First-principles data

We ran PET-OMat-S (machine-learned potential) on Sn on the Si site (site 3 of 6) in Si6CGe5 [Cm] (substituted fraction x = 1/18) and found that its energy of substitution is 0.49 eV.

When Sn on the Al site (next to 8 Al, 2 Ta and 2 Ti) in Al6TaTi [P4/mmm] (substituted fraction x = 1/24) is calculated with optB88-vdW (remark: doubtful: it includes the strain energy of another functional's geometry), the energy of substitution is 1.17 eV.

We ran PET-OMat-S (machine-learned potential) on Hg substituting for Al in InAlPAs [Pmm2] (1 in 8) and found that its energy of substitution is 1.70 eV.

We ran r2SCAN meta-GGA on Sb substituting for Pb (site 1 of 3) in Pb5SSe4 [C2/m] (1 in 15) and found that its energy of substitution is 1.79 eV.

When In on the Hg site in ordered Cd0.5Hg0.5Te [R3m] (substituted fraction x = 1/7) is calculated with DFT (PBE) (remark: doubtful), the energy of substitution is -0.16 eV.

When Sb on the Mo site in MoVN2 [P-6m2] (substituted fraction x = 1/8) is calculated with MACE-MPA-0 (machine-learned potential), the energy of substitution is 5.06 eV.

When Se substituting for Cl in orthorhombic CaCl2 [Pnnm] (1 in 16) is calculated with PET-OMat-S+D3(BJ) (machine-learned potential), the energy of substitution is 3.35 eV.

When S on the Cl site in vacancy-ordered double perovskite cesium hexachlorotitanate (substituted fraction x = 1/24) is calculated with DFT-LDA, the energy of substitution is 3.00 eV.